DFT results

* the aqueous cleavage of the Si-O bond of Si(OH)3-OSiH3 (a cluster model of SiO2) by HF with HCl, 3 further explicit waters, etchant at 1 mol/L, its parts already together, an alternative to the lowest path found, associative path: ωB97M-V/C-PCM//B3LYP-D4 (remark: this method missed its lab check) effective activation Gibbs energy at 25 °C (maximum rise above the lowest preceding minimum, reactants included) 65.1 kJ/mol
* Al-O bond breaking by OH⁻(aq) in Al₂O₃ modeled as an Al(OH)F(H₂O)-OAl(OH)₂(H₂O) cluster, with 3 extra water molecules treated explicitly, 1 mol L⁻¹ etchant, via hydrolysis: r2SCAN-D4/SMD//B3LYP-D4 (remark: this method missed its lab check; the metal has fewer neighbors than in many solids, so may react far more easily than its film; the metal may hold too few waters; ωB97M-V's barriers on metals are below measured ones; forms with a further bridge, which can be much lower, were left out) effective activation Gibbs energy at 25 °C (maximum rise above the lowest preceding minimum, reactants included) 29.2 kJ/mol, log₁₀(k_TST/s⁻¹) per bond (25 °C, [etchant] = 1 M) 7.7